| formula | case | method | remark | net reaction energy with reactants and products at infinite separation [eV] |
|---|---|---|---|---|
| bare Co(0001) slab | reaction [C6H5N]H* + MoO2Cl2 → [C6H5N]MoO2Cl* + HCl at a full inhibitor layer of aniline (bound by aniline → C6H6N* + ½ H2; 2.0 per nm²), 1.47 nm² cell | optB88-vdW//r²SCAN+rVV10 | not checked against measurements; the separated products may be too high | -1.19 |